Simulation summary

[N12] AgBaAsO₄ in #63: volume per atom = 16.6 Å^3/atom